Computed values

* AgAuGeO$_{2}$ (space group C2/c, no. 15): r²SCAN+rVV10 calculated energy band gap 1.21 eV